0.25 ML O(hcp)/Ru(0001)-(2×2), surface Ru atom (bonded to O and 9 Ru, and to 2 C of the adsorbate; 1.0 Å below the adsorbate-free surface's top heavy atom) beside intact adsorbed benzaldehyde, adsorbed at a surface density of 0.99 × 10¹⁴ per cm²
functional: r2SCAN ΔSCF on r2SCAN+rVV10 geometries
remark: its lab check passed, but had no case like this; a bond of the surface opens
Fermi-referenced Ru 3d5/2 XPS binding energy calibrated to a single measured peak: 280.00 eV
ΔEB(Ru 3d5/2) relative to the substrate line: 0.01 eV
Ru 3d5/2 XPS shift due to initial-state effects, measured from the substrate's own peak: 0.04 eV
Ru 3d5/2 XPS shift due to final-state effects, measured from the substrate's own peak: -0.03 eV

bare RuAl(110) surface, surface Ru atom (bonded to 8 Al and 6 Ru; 2.1 Å below the surface's top heavy atom; one of 8 alike)
functional: RPBE ΔSCF on r2SCAN+rVV10 geometries
remark: its lab check passed, but had no case like this; its calibration, in a metal, may not carry over
Fermi-referenced Ru 3d5/2 XPS binding energy calibrated to a single measured peak: 278.84 eV